{"compound": "GeFBr", "space_group": "P21/m", "method": "DFT (LDA)", "hole effective mass (harmonic mean over directions) [m₀]": 0.587}
{"compound": "rocksaline MgWN2", "method": "DFT-r2SCAN", "hole effective mass (harmonic mean over directions) [m₀]": 0.370, "modulus of rigidity (Hill average) [GPa]": 214.2, "Young's modulus (Voigt–Reuss–Hill average) [GPa]": 511.6, "elastic constant C11 [GPa]": 623.6, "elastic constant C12 [GPa]": 172.4}
{"compound": "C30H36Br2N2O4", "space_group": "P-1", "method": "rVV10", "remark": "doubtful", "hole effective mass (harmonic mean over directions) [m₀]": 3.427}
{"compound": "ordered Zr0.5Ti0.5O2", "space_group": "Pmmm", "system": "uniaxial [010] strain of +1.2%", "method": "DFT (LDA)", "hole effective mass (harmonic mean over directions) [m₀]": 2.351}
{"compound": "ordered Sn0.5Ge0.5S0.5Te0.5", "space_group": "Pm", "system": "uniaxial [010] strain of +1.5%", "method": "TPSS", "hole effective mass (harmonic mean over directions) [m₀]": 0.253}
{"compound": "Zn3GeS4", "space_group": "Pmm2", "method": "AM05", "hole effective mass (harmonic mean over directions) [m₀]": 0.808}
{"compound": "Bi2Si3O9", "space_group": "P63/m", "method": "HLE17", "hole effective mass (harmonic mean over directions) [m₀]": 2.363}
{"compound": "carbon diselenide (CSe2)", "space_group": "Pbcn", "method": "DFT (LDA)", "hole effective mass (harmonic mean over directions) [m₀]": 1.021}